At the HISS level, Ga on Hf's site next to a vacancy of O in HfZrO4 (Pc) (on the O site with 2 Hf + 1 Zr neighbours at a mean 2.11 Å, net spin 0 μB at charge -1 and 1 μB at charge -2) shows a configuration coordinate displacement ΔQ for the -1/-2 transition of 5.09 amu^½ Å and a maximum atomic displacement between charge states -1 and -2 of 0.52 Å.